First-principles data

At the PBEsol level, LaCu2F6 (C2/m) shows a polycrystalline longitudinal elastic wave velocity vl of 3.763 km s⁻¹, a S-wave velocity of the polycrystalline material of 1.748 km s⁻¹ and a Debye temperature ΘD from the average sound velocity of 239.2 K.